Simulation summary

Within MACE-MPA-0 (machine-learned potential), Ru$_{2}$Pt$_{2}$NiAl$_{5}$ in P4mm is found to have a second-order elastic constant C$_{44}$ of 92.29 GPa.
Pt5S2Se8 in P1 was studied in rev-vdW-DF2, where its electronic DOS in a window of about ±0.4 eV centered on the Fermi energy equals 0.220 states/eV per atom.